Simulation summary

crystal	symmetry	system	functional	remark	result
reduced-density amorphous InGaZnO₄ (ρ = 5.24 g cm⁻³)	-	H atom (neighbours Zn at 1.64 Å (which has 3 O); nearest O at 2.53 and 2.71 Å) with the most spin in its sphere at an O vacancy holding two H (charge +1; as two H on metals; the missing O was bonded to 2 Ga and 2 Zn; nearest metals Ga at 1.8 Å, Zn at 2.1 Å, Ga at 2.7 Å, Zn at 3.0 Å and Zn at 3.6 Å)	LAK on r²SCAN geometries	a learned potential made the glass; the structure isn't a minimum in HSE06; this form is never the stable one in HSE06	Fermi contact term of the ¹H hyperfine interaction 788 MHz; smallest-magnitude principal value of the ¹H hyperfine tensor 786 MHz; A_mid(¹H) (hyperfine principal value of intermediate magnitude) 788 MHz; ¹H HFCC (largest-magnitude principal component) 791 MHz
alpha-quartz SiO₂	No. 154	Y(Si) center, charge 0, spin 1/2, about C1 symmetry, nucleus: Y with 6 O at 2.02 to 2.88 Å, part of the defect, 2.59 Å from the atom with the most spin	DD-PBE0 on HSE06 geometries	the isotropic part lacks core polarization	isotropic part of the ⁸⁹Y hyperfine tensor 3.13 MHz; Y-89 axial HFCC b (A∥ = a_iso + 2b) -0.02 MHz
diamond cubic Si	No. 227	Siᵢ-As(Si) pair, in its lowest form at each charge	DD-r²SCAN	the pair may not be bound	relaxation volume (charge state +3, electron reservoir at the VBM) 15.5 Å³; relaxation volume (charge state +3, electron reservoir at the CBM) 7.3 Å³; biaxial strain coefficient of the defect formation energy ((001) plane, tensile positive), lowest value over all orientations, charge state +3, Fermi energy at the valence-band edge -128 meV/%; maximum dE_f/dε over defect orientations for biaxial tensile strain in the (001) plane, q = +3, EF at the VBM -108 meV/%; rate of change of the formation energy with uniaxial-stress tensile strain along [110], q = +3, Fermi energy at the valence band edge, lowest value over orientations -60 meV/%; upper limit over orientations of the formation energy vs. tensile strain slope, uniaxial stress along [110], charge +3, Fermi energy at the valence band edge -45 meV/%
tungsten silicide WSi₂	No. 139	C11b structure, in hydrostatic tension	r²SCAN	past the first instability in r2SCAN	Si–Si distance for the most elongated neighbor pair under 10% average linear strain 2.963 Å; Si–Si distance for the most elongated neighbor pair under 12% average linear strain 3.054 Å; Si–Si distance for the most elongated neighbor pair under 14% average linear strain 3.194 Å
a-Al₂O₃ with an OH site density of 7.2 sites/nm²	-	isopropoxodimethylaluminium adsorbed on a full inhibitor layer of aniline (bound by aniline + OH* → C6H6N* + H2O; 4.5 per nm²), 1.11 nm² cell	transition-state theory on optB88-vdW//r²SCAN+rVV10	not checked against measurements; one patch of a glass that a learned potential made; the slab has a lower form; with estimated vibrations	log10[k_des,mol (s⁻¹)] at 150 °C 10.6; log10[k_des,mol (s⁻¹)] at 250 °C 12.0; log10[k_des,mol (s⁻¹)] at 350 °C 12.9
monoclinic HfO2	P21/c	F on O's site next to a vacancy of O, on the O site with 4 Hf neighbours at a mean 2.20 Å and the O site with 3 Hf neighbours at a mean 2.08 Å, net spin 0 μB at charge +1 and 1 μB at charge 0	r²SCAN	such energies were too low in their lab check	vertical optical ionization energy, electron to the conduction band, initial charge state 0 1.22 eV
clean Ru(0001) surface	-	reaction Ru(tmm)(CO)3 → Ru(tmm)(CO)2* + CO* (Ru(tmm)(CO)3 = tricarbonyl(trimethylenemethane)ruthenium) at a full inhibitor layer of 1-hexyne (bound by BuCCH → C6H9* + ½ H2; 6.3 per nm²), less one molecule per cell,, 1.57 nm² cell, gas at 10 Pa	transition-state theory on rev-vdW-DF2//r²SCAN+rVV10	not checked against measurements; from a constrained structure, not a true saddle; other bonds change too; the top may be a constrained point on the way into the layer; with estimated vibrations	log10 of the first-order rate constant for reaction of the adsorbed species, in s⁻¹, at 250 °C -24.0
amorphous In-Ga-O with In:Ga = 1:1	-	Ga atom (bonded to 4 O at 1.82 to 1.86 Å), defect-free, quenched sample 3	HSE06 on r²SCAN geometries	such values missed their lab check; a learned potential made the glass	⁷¹Ga quadrupolar coupling constant C_Q 14.2 MHz
dissociative electron capture by gaseous HCOOH to give HOCO⁻ and atomic hydrogen	-	parent molecule: formic acid	PBE0-D3(BJ)//ωB97X-D3(BJ)	not checked against measurements	thermochemical reaction threshold ΔE(0 K) 2.83 eV
aluminum nitride AlN	No. 186	decohesion at a (101̄0) layer of arsenic atoms substituting for nitrogen, wurtzite structure, 1.62 As per nm² or 1 per 4 primitive cells of the plane, neutral cell, cut between atomic planes 1.79 Å apart, with Al and N outermost on both sides	r²SCAN	not checked against measurements	change in rigid work of separation per As atom relative to the pure crystal -2.26 eV; σ_max of the rigid traction–separation curve 41.4 GPa; relative change in cohesive strength (peak traction) vs. the pure crystal -7.1 %